DFT results

## saddle point for the gas-phase MoF5 + SiH2I2 → MoF4I + SiH2FI ligand-exchange reaction, along the doublet reaction coordinate
ωB97X-D3(BJ) results
Mo···F separation in the bond undergoing cleavage: 2.10 Å
breaking-bond Mo-F MBO: 0.34
Si···I separation in the bond undergoing cleavage: 2.76 Å
breaking-bond Si-I MBO: 0.59
incipient Mo–I bond distance: 2.72 Å
Mayer bond order of the incipient Mo···I bond: 0.85